| crystal | case | theory | remark | Arrhenius activation energy for reaction from the adsorbed state (250 °C) [eV] | log10 of the forward rate constant from the adsorbed state (s⁻¹) at 250 °C | log10 of the reverse rate constant in s⁻¹ at 250 °C | log10 of the reaction probability at 250 °C |
|---|---|---|---|---|---|---|---|
| methylated a-SiO<sub>2</sub> (SiOCH model) with 2.8 Si-CH<sub>3</sub> and 1.4 OH per nm² | reaction O-H* + SiH2I2 → O-SiH2I* + HI, cell footprint 1.45 nm², gas pressure set to 10 Pa | transition-state theory on optB88-vdW//r2SCAN+rVV10 | r2SCAN+rVV10 missed its lab check on sticking probabilities; one patch of a glass that a learned potential made; the slab may have a lower form | 0.93 | 2.2 | 0.2 | -8.3 |